[DFT (r2SCAN)] MgAgLuTe3 in P3m1, no. 156: total magnetic moment per atom = 0.00 μB per atom
[optB86b-vdW] Bi2LaTe4I in P63mc, no. 186: total magnetic moment per atom = 0.00 μB per atom
[r²SCAN+U] Ag2BiNi2V2O12As in C2/c, no. 15 (remark: the magnetic order is undecided): largest atomic magnetic moment = 1.71 μ_B, magnetization = 0.18 T, energy of the lowest non-ferromagnetic order relative to the ferromagnetic state = 0.0 meV per magnetic atom
[HSE06 with independent particles, at long wavelengths] LaAgO2 in P2/c, wavelength: 193: zero-frequency refractive index n(0) from HSE06 bands in the IPA = 2.05, long-wavelength birefringence in the independent-particle approximation with HSE06 bands = 0.077